DFT-r2SCAN gives the 119Sn Mössbauer spectrum of Sr2Pd4SnAs3 (P-4m2) a tin isomer shift referenced to SnO2 or CaSnO3 of 2.10 mm/s, a quadrupolar splitting for Sn of 1.63 mm/s, an electric field gradient Vzz at Sn of -19.7 ×10²¹ V/m² and a tin electric field gradient (EFG) asymmetry parameter of 0.00. DFT-r2SCAN predicts that BaSrMn2O5 (P4/mmm, no. 123) has an AFM ordering temperature (TN) of 262 K, a T_ord (mean field) of 493 K, a paramagnetic Curie–Weiss temperature of -529 K, a bandwidth of the spin-wave dispersion of 71 meV and a maximum spin-wave velocity of 28 km s⁻¹.